Q: What does PBEsol give for a Ge atom occupying an Al lattice site (Ge<sub>Al</sub>) in In<sub>2</sub>AlN<sub>3</sub> (indium aluminum nitride) in P6<sub>3</sub>mc (1-in-8 replacement) (remark: doubtful)?
A: The substitutional energy is 2.65 eV.

Task: estimate the r2SCAN result for a Cu atom occupying an Al lattice site (Cu<sub>Al</sub>) in D0c Pt<sub>3</sub>Al (1-in-8 replacement).
Answer: DOS within ~0.4 eV of E<sub>F</sub> 0.604 states/eV per atom

Q: What does HSE06 give for the (11-20) surface of CsCdBiBr6 in P312 (14.5 Å film)?
A: The surface energy γ is 0.10 J m-2.

Q: What does PBEsol give for the (10-10) surface of Sc3PtGa5 in P-62m (22.9 Å film)?
A: The E<sub>vac</sub> − E<sub>F</sub> is 3.78 eV.